## interstitial hydrogen near the SiO2/Si(001) heterointerface, d = 0.6 Å from interface 1 into a-SiO2, bonding: 2 Si (q = +1), 1 Si (q = -1)
DFT-HSE06 results
remark: one site in one model
total spin magnetic moment (q = -1): 0.00 μ_B
length of the shortest bond formed by the H atom, with Si, charge state -1: 1.487 Å
partial charge of the hydrogen atom from intrinsic atomic orbitals, charge state -1: -0.12 e

## near-interface O vacancy complexed with 2 F atoms at o-HfO2(100)/a-SiO2, depth into orthorhombic HfO2 from interface 1: 0.3 Å
DFT-HSE06 results
remark: one site in one model
total spin magnetic moment (q = 0): 0.00 μ_B

## an O vacancy with added N near the interface of amorphous HfO2 on monolayer WS2, 1.1 Å into the amorphous HfO2 from interface 1
HSE06+D3(BJ) results
remark: one site in one model; the defect moves or rebonds away from this site
total spin magnetic moment (q = +2): 1 μ_B
length of the shortest bond formed by the N atom, with O, charge state +2: 1.373 Å
partial charge of the nitrogen atom from intrinsic atomic orbitals, charge state +2: -0.35 e
largest Hirshfeld-projected spin on any one atom, an N atom, charge state +2: 0.61 μ_B

## O vacancy near the amorphous Al2O3/β-Ga2O3(-201) interface, distance to interface 1 = 3.1 Å, in a-Al2O3, Al coordination number 3
DFT-HSE06 results
remark: one site in one model
total spin magnetic moment (q = +1): 1 μ_B
minimum aluminum–aluminum separation across the vacancy in the +1 charge state: 3.52 Å
largest Hirshfeld-projected spin on any one atom, an Al atom, charge state +1: 0.29 μ_B

## one H2 molecule on free-standing graphene with a four-atom hole (one C and its three neighbours), at the physisorption minimum
RPBE-D3(0) on r2SCAN+rVV10 geometries results
total magnetic moment: 0.00 μ_B

## Si vacancy near the nitrided SiO2/4H-SiC interfaces on both polar faces, 0.6 Å into the 4H-SiC from interface 1, the Si face, (0001), of 4H-SiC against nitrided SiO2, at a site bonded to 3 C + 1 N
DFT-HSE06 results
remark: one site in one model; a broken-symmetry spin state
total spin magnetic moment (q = -1): 1 μ_B
d_min(N-C) across the vacancy, q = -1: 3.35 Å
largest Hirshfeld-projected spin on any one atom, an C atom, charge state -1: 0.58 μ_B

## Ge dangling bond (backed by two Ge and one Si) with added F near the interface of SiO2 on relaxed Si0.25Ge0.75(001), Si0.25Ge0.75 side of interface 2, d = 0.5 Å
DFT-HSE06 results
remark: one site in one model
total spin magnetic moment (q = 0): 0.00 μ_B
length of the shortest bond formed by the F atom, with Ge, charge state 0: 1.751 Å
partial charge of the fluorine atom from intrinsic atomic orbitals, charge state 0: -0.53 e

## interstitial C near the interface of Al2O3 on 4H-SiC(0001), 0.6 Å into the amorphous Al2O3 from interface 2, the C face, (000-1), of 4H-SiC against Al2O3, bonded to 1 C + 1 O at charge +2, bonded to 1 Al + 1 C + 1 O at charge -4
DFT-HSE06 results
remark: one site in one model
total spin magnetic moment (q = -1): 1 μ_B
length of the shortest bond formed by the C atom, with O, charge state -1: 1.334 Å
partial charge of the carbon atom from intrinsic atomic orbitals, charge state -1: 0.31 e
largest Hirshfeld-projected spin on any one atom, an C atom, charge state -1: 0.50 μ_B

## an As vacancy near the interface of pseudomorphic In0.5Al0.5As on In0.5Ga0.5As(001), 0.7 Å into the In0.5Ga0.5As from interface 1, at a site bonded to 1 Al + 1 Ga + 2 In
DFT-HSE06 results
remark: one site in one model
total spin magnetic moment (q = +2): 1 μ_B
minimum indium–indium separation across the vacancy in the +2 charge state: 3.93 Å
largest Hirshfeld-projected spin on any one atom, an In atom, charge state +2: 0.25 μ_B

## V_O with 2 H added near the interface of Al2O3 on Ga-terminated GaAs(001), 0.1 Å into the amorphous Al2O3 from interface 1, the upper cation-terminated (001) face of GaAs against Al2O3
DFT-HSE06 results
remark: one site in one model; the passivant doesn't stay bonded at the defect
total spin magnetic moment (q = +3): 1 μ_B
largest Hirshfeld-projected spin on any one atom, an Ga atom, charge state +3: 0.27 μ_B

## near-interface O vacancy complexed with 2 F atoms at o-Hf0.5Zr0.5O2(100)/a-SiO2, a-SiO2 side of interface 1, d = 1.9 Å
DFT-HSE06 results
remark: one site in one model
total spin magnetic moment (q = 0): 0.00 μ_B

## one chlorine atom on free-standing monolayer hexagonal BN with a four-atom pore made by removing one B and its three neighbours, at its landing site
HSE06-D3(BJ) on r2SCAN+rVV10 geometries results
remark: bonds of the sheet break open
total magnetic moment: 1 μ_B
calculated Γ-point band gap (68-atom sheet supercell): 2.89 eV

## added titanium atom in amorphous SiOₓ at x = 1.5, charge: +1, configurational average over supercells
DFT-r2SCAN results
remark: the glass is a bond-switching model; charge or spin leaves the guest in some cells
M_tot (initial state of migration): 2 μ_B
d_min(Ti–X), X = any atom, migration initial state: 1.95 Å
E_strain(IS) of the amorphous host, migration: 2.77 eV

## one O atom on free-standing graphene with a divacancy whose 4 rim atoms each carry one H, deepest site
HSE06-D3(BJ) on r2SCAN+rVV10 geometries results
remark: a lower state that displaces an atom of the sheet isn't counted
total magnetic moment: 2 μ_B

## an O vacancy with added F near the interface of Al2SiO5 on GaN(0001), 1.1 Å into the amorphous Al2SiO5 from interface 2, the N face, (000-1), of GaN against Al2SiO5
DFT-HSE06 results
remark: one site in one model
total spin magnetic moment (q = +1): 0.00 μ_B
length of the shortest bond formed by the F atom, with Al, charge state +1: 1.898 Å
partial charge of the fluorine atom from intrinsic atomic orbitals, charge state +1: -0.46 e

## Ga_Hf point defect close to the interface of amorphous HfO2 on amorphous InGaZn4O7, distance to interface 2 = 6.0 Å, in a-HfO2, O coordination number 6
DFT-HSE06 results
remark: one site in one model; a charge may be bound only by the small cell
total spin magnetic moment (q = 0): 1 μ_B
length of the shortest bond formed by the Ga atom, with O, charge state 0: 1.842 Å
partial charge of the gallium atom from intrinsic atomic orbitals, charge state 0: 1.04 e
largest Hirshfeld-projected spin on any one atom, an O atom, charge state 0: 0.73 μ_B

## Ga vacancy near the interface of Al2O3 on In0.5Ga0.5As(001) with As surface termination, In0.5Ga0.5As side of interface 1 (upper As-terminated (001) face, against Al2O3), 5.4 Å deep, coordinated by 4 As
DFT-HSE06 results
remark: one site in one model; the defect moves or rebonds away from this site
total spin magnetic moment (q = +2): 1 μ_B
minimum arsenic–arsenic separation across the vacancy in the +2 charge state: 2.50 Å
largest Hirshfeld-projected spin on any one atom, an In atom, charge state +2: 0.23 μ_B

## an N vacancy near the interface of Si3N4 on GaN(1-100), 2.5 Å into the amorphous Si3N4 from interface 2, at a site bonded to 3 Si
DFT-HSE06 results
remark: one site in one model
total spin magnetic moment (q = +2): 1 μ_B
minimum silicon–silicon separation across the vacancy in the +2 charge state: 2.73 Å
largest Hirshfeld-projected spin on any one atom, an Si atom, charge state +2: 0.21 μ_B

## interstitial H near the interface of amorphous SiO2 on monolayer MoS2, 0.4 Å into the monolayer MoS2 from interface 1, bonded to 1 O at charge +1, bonded to 1 S at charge -1
HSE06+D3(BJ) results
remark: one site in one model
total spin magnetic moment (q = -1): 0.00 μ_B
length of the shortest bond formed by the H atom, with S, charge state -1: 1.396 Å
partial charge of the hydrogen atom from intrinsic atomic orbitals, charge state -1: 0.02 e

## one S atom on free-standing monolayer 1H-MoS2 with two S vacancies, one in each face and as close as they can be, at the transition state for permeation
HSE06-D3(BJ) on r2SCAN+rVV10 geometries results
remark: bonds of the sheet break open; changing places with one of the sheet's atoms may be far easier
total magnetic moment: 2 μ_B
calculated Γ-point band gap (79-atom sheet supercell): 1.52 eV

## P_Cl substitutional defect in freestanding single-layer β-ZrNCl
DFT-HSE06 results
remark: such sites, shapes and spins missed their lab check
overall spin moment when the charge is -2: 0.0 μ_B
dNN(P–Zr), q = -2: 2.57 Å
Bader partial charge on the P atom, cell charge -2: -1.29 e

## C_O-F complex near the a-SiO2/a-InGaZnO4 interface, a-InGaZnO4 side of interface 1, d = 5.4 Å
DFT-HSE06 results
remark: one site in one model
total spin magnetic moment (q = +5): 0.00 μ_B

## N vacancy with added Cl near the interface of Si3N4 on the polar faces of Al0.25Ga0.75N, in Al0.25Ga0.75N, 1.4 Å from the metal-polar Al0.25Ga0.75N(0001)/Si3N4 interface (no. 1)
DFT-HSE06 results
remark: one site in one model
total spin magnetic moment (q = +2): 0.00 μ_B
length of the shortest bond formed by the Cl atom, with Ga, charge state +2: 2.364 Å
partial charge of the chlorine atom from intrinsic atomic orbitals, charge state +2: 0.05 e

## interstitial hydrogen near the interfaces of SiO2 with the two polar faces of Al0.25Ga0.75N, 0.0 Å into the amorphous SiO2 from interface 2, the N face, (000-1), of Al0.25Ga0.75N against SiO2, bonded to 1 O at charge +1, bonded to 1 N at charge -1
DFT-HSE06 results
remark: one site in one model; the H stays a proton, with its electrons on the stack's own atoms
total spin magnetic moment (q = 0): 1 μ_B
length of the shortest bond formed by the H atom, with N, charge state 0: 1.018 Å
partial charge of the hydrogen atom from intrinsic atomic orbitals, charge state 0: 0.32 e
largest Hirshfeld-projected spin on any one atom, an Ga atom, charge state 0: 0.67 μ_B

## interstitial C near the a-Al2O3/a-InGaZn4O7 interface, 3.5 Å into the amorphous InGaZn4O7 from interface 2, bonded to 3 O at charge +4, bonded to 1 In + 2 O at charge +2
DFT-HSE06 results
remark: one site in one model
total spin magnetic moment (q = +2): 0.00 μ_B
length of the shortest bond formed by the C atom, with O, charge state +2: 1.257 Å
partial charge of the carbon atom from intrinsic atomic orbitals, charge state +2: 0.31 e

## interstitial O near the a-HfO2/a-InGa3Zn2O8 interface, 1.0 Å into amorphous InGa3Zn2O8 from interface 2, bonded to 1 Hf + 1 In + 2 O at charge +2 and to 2 Hf + 1 In at charge -2
DFT-HSE06 results
remark: one site in one model
total spin magnetic moment (q = +2): 0.00 μ_B
distance from the O atom to its nearest bonded neighbour, O, charge state +2: 1.388 Å
partial charge of the oxygen atom from intrinsic atomic orbitals, charge state +2: -0.02 e

## oxygen vacancy with added sulfur near the interface between Si4O5N2 and (001) silicon, a-Si4O5N2 side of interface 1, d = 0.3 Å
DFT-HSE06 results
remark: one site in one model
total spin magnetic moment (q = 0): 0.00 μ_B
length of the shortest bond formed by the S atom, with Si, charge state 0: 2.075 Å
partial charge of the sulfur atom from intrinsic atomic orbitals, charge state 0: -0.41 e

## an O vacancy with added 2 F near the interface of orthorhombic Hf0.5Zr0.5O2(100) on amorphous Al2O3, 0.7 Å into the amorphous Al2O3 from interface 1
DFT-HSE06 results
remark: one site in one model
total spin magnetic moment (q = +1): 1 μ_B
largest Hirshfeld-projected spin on any one atom, an O atom, charge state +1: 0.70 μ_B

## CH on Se's site in free-standing monolayer PdSe2 (pentagonal)
DFT-HSE06 results
remark: such sites, shapes and spins missed their lab check
overall spin moment when the charge is +1: 0.0 μ_B
overall spin moment when the charge is 0: 1 μ_B
overall spin moment when the charge is -1: 0.0 μ_B

## interstitial O near the a-HfO2/a-In2O3 interface, depth 2.4 Å in a-HfO2 from interface 1, q = +2: 1 Hf and 2 O neighbours, q = -2: 2 Hf and 2 In neighbours
DFT-HSE06 results
remark: one site in one model; the defect moves or rebonds away from this site
total spin magnetic moment (q = -1): 1 μ_B
length of the shortest bond formed by the O atom, with Hf, charge state -1: 2.099 Å
partial charge of the oxygen atom from intrinsic atomic orbitals, charge state -1: -0.80 e
largest Hirshfeld-projected spin on any one atom, an O atom, charge state -1: 0.51 μ_B

## O vacancy near the Al2O3/In-terminated InAs(001) interface, 4.5 Å into the amorphous Al2O3 from interface 2, the lower cation-terminated (001) face of InAs against Al2O3, at a site bonded to 3 Al
DFT-HSE06 results
remark: one site in one model
total spin magnetic moment (q = +2): 0.00 μ_B
minimum aluminum–aluminum separation across the vacancy in the +2 charge state: 3.36 Å

## interstitial O near the a-La2O3/a-SiO2 interface, depth 2.7 Å in a-La2O3 from interface 1, q = 0: 2 La and 1 O neighbours, q = -2: 3 La and 1 Si neighbours
DFT-HSE06 results
remark: one site in one model
total spin magnetic moment (q = -1): 1 μ_B
length of the shortest bond formed by the O atom, with La, charge state -1: 2.575 Å
partial charge of the oxygen atom from intrinsic atomic orbitals, charge state -1: -0.50 e
largest Hirshfeld-projected spin on any one atom, an O atom, charge state -1: 0.77 μ_B